Calculations on niobium disulfide (P6_3/mmc) (using the NbSe2 cell parameters) with r2SCAN+D3(BJ) yield a mean nearest-neighbour distance of 2.510 Å and a ⟨d⟩ from the S site to its 3 NNs of 2.510 Å.
With PBEsol, we obtain for Fe3Co4Ni5 (Pmm2) (+3.6% shear strain between [001] and [010]) a mean nearest-neighbour distance of 2.413 Å, a smallest first-neighbour distance of iron of 2.403 Å and a maximum distance from Fe to its first-shell neighbors of 2.522 Å.
With LDA, we obtain for a 2D sheet of Sn4S5Se3 (in-plane uniaxial ε = -0.5%, ⊥ shortest lattice translation) a mean nearest-neighbour distance of 2.580 Å, a thickness d from the bottommost to the topmost atom of 3.065 Å, a smallest first-neighbour distance of tin of 2.547 Å, a maximum distance from Sn to its first-shell neighbors of 2.663 Å and an in-plane strain perpendicular to the loading direction of 0.127 %.
Calculations on wolframite-type magnesium tungstate (+1.6% biaxial strain parallel to (100), zero out-of-plane strain) with PBEsol yield a mean nearest-neighbour distance of 1.892 Å, a smallest first-neighbour distance of tungsten of 1.809 Å and a maximum distance from W to its first-shell neighbors of 2.138 Å.
Calculations on a 2D sheet of Sb2STe2 (ε_biax = -0.75% in plane) with PBEsol yield a mean nearest-neighbour distance of 2.879 Å, a thickness d from the bottommost to the topmost atom of 7.155 Å, a smallest first-neighbour distance of antimony of 2.682 Å and a maximum distance from Sb to its first-shell neighbors of 3.123 Å.
With PBE, we obtain for aluminum vanadate (I-4m2) (using the GaVO4 cell parameters) a mean nearest-neighbour distance of 1.905 Å and a ⟨d⟩ from the Al site to its 4 NNs of 1.922 Å.
Calculations on the hafnium tin oxide HfSnO4 (Cmmm) (shear strain of +1.5% between the [010] and [001] directions) with PBEsol yield a mean nearest-neighbour distance of 2.070 Å, a smallest first-neighbour distance of oxygen of 2.068 Å and a maximum distance from O to its first-shell neighbors of 2.089 Å.
Calculations on cubic lanthanum aluminate (Pm-3m) (shear strain of +2.25% between the [001] and [110] directions) with PBE yield a mean nearest-neighbour distance of 2.060 Å, a smallest first-neighbour distance of oxygen of 1.906 Å and a maximum distance from O to its first-shell neighbors of 1.906 Å.